Computed values

PET-OMAD-S (machine-learned potential) predicts that Cu2 Ga1 Y2 (space group Immm, #71) has a lowest Γ-point phonon frequency excluding acoustic modes (imaginary reported as negative) of 96.44 cm^-1.

PET-MAD-S 1.6 (machine-learned potential) gives P1 Se3 Sn4 (space group I4/mmm, #139) a lowest Γ-point phonon frequency excluding acoustic modes (imaginary reported as negative) of -27.40 cm^-1.

PBEsol gives HfZrAsP (space group P-3m1) a lowest Γ-point phonon frequency excluding acoustic modes (imaginary reported as negative) of 95.81 cm^-1.

PBEsol predicts that Mg2 Pd8 Pt3 (space group P-1, #2) has a lowest Γ-point phonon frequency excluding acoustic modes (imaginary reported as negative) of 79.17 cm^-1.

PET-OMAD-S (machine-learned potential) gives Ba1 Sn2 Sr1 Zn2 (space group P-3m1, #164) a lowest Γ-point phonon frequency excluding acoustic modes (imaginary reported as negative) of 60.38 cm^-1.

PBEsol gives RaPo3 (space group P4/mbm) a lowest Γ-point phonon frequency excluding acoustic modes (imaginary reported as negative) of 27.90 cm^-1.

PBEsol gives Ta5WMo4 (space group P4/mmm) a lowest Γ-point phonon frequency excluding acoustic modes (imaginary reported as negative) of 44.10 cm^-1.

PBEsol gives Ba3Ga2Si4 (space group C2/m) a lowest Γ-point phonon frequency excluding acoustic modes (imaginary reported as negative) of 36.21 cm^-1.

PBEsol gives Hf1 In2 O5 (space group Cmcm, #63) a lowest Γ-point phonon frequency excluding acoustic modes (imaginary reported as negative) of 74.65 cm^-1.

MACE-MPA-0 (machine-learned potential) gives Cr1 N2 Nb2 Ru1 (space group P4mm, #99) a lowest Γ-point phonon frequency excluding acoustic modes (imaginary reported as negative) of 88.76 cm^-1.

PET-MAD-S 1.6+D3(BJ) (machine-learned potential) gives InSbSTe2 (space group Pm) a lowest Γ-point phonon frequency excluding acoustic modes (imaginary reported as negative) of 38.42 cm^-1.

PBEsol predicts that Fe1 Sc5 (space group C2/m, #12) has a lowest Γ-point phonon frequency excluding acoustic modes (imaginary reported as negative) of 98.78 cm^-1.

PBEsol gives Ag1 Cl3 Mg1 (space group P21/m, #11) a lowest Γ-point phonon frequency excluding acoustic modes (imaginary reported as negative) of 16.51 cm^-1.

PBEsol predicts that Pt2CuAl (space group I4/mmm) has a lowest Γ-point phonon frequency excluding acoustic modes (imaginary reported as negative) of 95.72 cm^-1.

PBEsol predicts that Mn3 Ni5 Pt2 (space group Pmmm, #47) has a lowest Γ-point phonon frequency excluding acoustic modes (imaginary reported as negative) of 55.45 cm^-1.

PBEsol gives GdBiO4 (space group P21/c) a lowest Γ-point phonon frequency excluding acoustic modes (imaginary reported as negative) of 63.21 cm^-1.

PET-OMat-S+D3(BJ) (machine-learned potential) predicts that Mg2MnSe3 (space group Imm2) (remark: not the ground state) has a lowest Γ-point phonon frequency excluding acoustic modes (imaginary reported as negative) of 55.71 cm^-1.

SevenNet-0 (machine-learned potential) predicts that Ag1 Pd1 Sc1 (space group Cmcm, #63) has a lowest Γ-point phonon frequency excluding acoustic modes (imaginary reported as negative) of 51.27 cm^-1.

GAM gives Mn1 Sb1 Ti1 (space group P4/nmm, #129) a lowest Γ-point phonon frequency excluding acoustic modes (imaginary reported as negative) of 114.4 cm^-1.

PBEsol gives Mg1 S3 Y2 (space group I4/mmm, #139) a lowest Γ-point phonon frequency excluding acoustic modes (imaginary reported as negative) of 89.12 cm^-1.

MACE-MPA-0 (machine-learned potential) gives N2 W1 Y1 (space group Pnma, #62) a lowest Γ-point phonon frequency excluding acoustic modes (imaginary reported as negative) of 75.66 cm^-1.

PET-OMat-S (machine-learned potential) gives As1 Pd2 Te1 (space group P21/c, #14) a lowest Γ-point phonon frequency excluding acoustic modes (imaginary reported as negative) of 49.11 cm^-1.

PBEsol predicts that Ir1 Y5 Zn4 (space group P4/mmm, #123) has a lowest Γ-point phonon frequency excluding acoustic modes (imaginary reported as negative) of 48.70 cm^-1.

PBEsol predicts that Ba2 F6 Ni1 (space group P-3m1, #164) has a lowest Γ-point phonon frequency excluding acoustic modes (imaginary reported as negative) of 10.74 cm^-1.

PBEsol gives Ca1 Cu3 Mg3 (space group P63/m, #176) a lowest Γ-point phonon frequency excluding acoustic modes (imaginary reported as negative) of 52.66 cm^-1.

PBEsol predicts that Au4 Ba1 La1 (space group I-4m2, #119) has a lowest Γ-point phonon frequency excluding acoustic modes (imaginary reported as negative) of 24.00 cm^-1.

PET-MAD-S 1.6 (machine-learned potential) gives Pd1 Pt1 Si2 (space group P21/m, #11) a lowest Γ-point phonon frequency excluding acoustic modes (imaginary reported as negative) of 57.94 cm^-1.

MACE-MPA-0 (machine-learned potential) gives Sc4RuCo (space group I422) a lowest Γ-point phonon frequency excluding acoustic modes (imaginary reported as negative) of 64.37 cm^-1.

PBEsol predicts that PtGaGe (space group F-43m) has a lowest Γ-point phonon frequency excluding acoustic modes (imaginary reported as negative) of 163.2 cm^-1.

PET-MAD-S 1.6 (machine-learned potential) gives Mo5 W2 (space group I4/mmm, #139) a lowest Γ-point phonon frequency excluding acoustic modes (imaginary reported as negative) of 77.47 cm^-1.

PBEsol gives Ga1 Nb1 Zr1 (space group P4/nmm, #129) a lowest Γ-point phonon frequency excluding acoustic modes (imaginary reported as negative) of 103.0 cm^-1.

PBEsol gives Sc1 Se2 Y1 (space group R3m, #160) a lowest Γ-point phonon frequency excluding acoustic modes (imaginary reported as negative) of 146.6 cm^-1.